Computed values

otherwise H-covered Si(110), band of the antisymmetric Ge-H stretch of GeH3 bonded to Si (one mode per cell) at the reacting site after the step GeH4(g) → GeH3* + H* (at two bonded surface atoms (bare Si and bare Si)), 1.3 nm² cell | GGA-PBEsol (remark: not checked against measurements; the product may have lower forms; rough, from few k-points) | per-cell infrared absorption intensity summed over x and y in the surface plane: 180 km/mol
(101̄0) face of AlN whose topmost Al atoms each carry one NH₂ and whose topmost N atoms each carry one H, band of the rock of NH2 bonded to Al (mixed with the wag of NH2 bonded to Al; the lower in wavenumber of 2 such; 4 modes per cell) at the reacting site after the step N-H* + HfCl4 → N-HfCl3* + HCl, supercell cross-section 0.9 nm² | GGA-PBEsol (remark: not checked against measurements; the product may have lower forms; less sure, as it couples to atoms that were held) | per-cell infrared absorption intensity for light polarized normal to the surface: 2.9 km/mol
α-cristobalite SiO2(101) with 4.9 single silanols per nm², band of the umbrella of CH3 bonded to O (3 modes per cell) at the reacting site after the step O-H* + Hf(OMe)4 → O-Hf(OMe)3* + MeOH, 1.6 nm² cell | GGA-PBEsol (remark: not checked against measurements; the product may have lower forms) | per-cell infrared absorption intensity for light polarized normal to the surface: 0.5 km/mol
pristine Ru(0001), band of the antisymmetric Ru-N stretch of NH2 bonded to two Ru (one mode per cell) at the reacting site after the step NH3 → NH2* + H* (NH3 dissociates at a bond to H), supercell cross-section 1.0 nm² | r²SCAN+rVV10 (remark: not checked against measurements; the product may have lower forms) | per-cell infrared absorption intensity for light polarized normal to the surface: 0.0 km/mol
β-Si3N4(0001) with 6.0 NH2 and 6.0 NH per nm², band of the antisymmetric Si-N stretch of NH bonded to two Si (one mode per cell) at the reacting site after the step N-H* + SiMe3(NMe2) → N-SiMe2(NMe2)* + CH4, 1.5 nm² cell | GGA-PBEsol (remark: not checked against measurements; the product may have lower forms; rough, from few k-points) | per-cell infrared absorption intensity summed over x and y in the surface plane: 66 km/mol
hydroxylated monoclinic ZrO2(-111), with 4.5 bridging OH per nm², band of the symmetric Mo-O stretch of O bonded to Mo and Zr (mixed with the skeletal bend at Zr bonded to seven O; one mode per cell) at the reacting site after the step O-H* + MoO2Cl2 → O-MoO2Cl* + HCl, 1.3 nm² cell | GGA-PBEsol (remark: not checked against measurements; the product may have lower forms) | per-cell infrared absorption intensity for light polarized normal to the surface: 46 km/mol
(110) face of GaAs whose topmost Ga atoms each carry one OH and whose topmost As atoms each carry one H, band of the O-H stretch of OH bonded to Ga (6 modes per cell), supercell cross-section 1.4 nm² | rev-vdW-DF2 (remark: not checked against measurements) | per-cell infrared absorption intensity for light polarized normal to the surface: 56 km/mol
pristine Mo(110), band of the symmetric Mo-F stretch of F bonded to three Mo (one mode per cell) at the reacting site before the step F* + H* → HF (earlier: HF dissociates at a bond to H), supercell cross-section 1.1 nm² | rev-vdW-DF2 (remark: not checked against measurements) | per-cell infrared absorption intensity for light polarized normal to the surface: 2.9 km/mol
hydroxylated monoclinic HfO2(-111), with 2.3 terminal OH and 2.3 bridging OH per nm², band of the Hf-O stretch of OH bonded to Hf (mixed with the torsion of OH bonded to Hf; one mode per cell) at the reacting site before the step O-H* + SiMe2(NMe2)2 → O-SiMe2(NMe2)* + HNMe2, 1.3 nm² cell | r²SCAN+rVV10 (remark: not checked against measurements) | per-cell infrared absorption intensity for light polarized normal to the surface: 2.7 km/mol
hydroxylated α-Al₂O₃(11̄02) slab bearing 4.1 terminal and 4.1 bridged OH per square nanometer of surface, band of the O-H stretch of hydrogen-bonded OH bonded to three Al (5 modes per cell), supercell cross-section 1.2 nm² | r²SCAN+rVV10 (remark: not checked against measurements) | per-cell infrared absorption intensity for light polarized normal to the surface: 750 km/mol
Ge(100)-(2×1), with one OH and one H on each dimer, and every OH on the same side of the row, band of the umbrella of CH3 bonded to C (mixed with the wag of CH2 bonded to C and N; 3 modes per cell) at the reacting site after the step O-H* + Hf(NEtMe)4 → O-Hf(NEtMe)3* + HNEtMe, 1.3 nm² cell | r²SCAN+rVV10 (remark: not checked against measurements; this method's intensities are noisy on Si and Ge, and weak ones by twofold or more; the product may have lower forms) | per-cell infrared absorption intensity for light polarized normal to the surface: 6.3 km/mol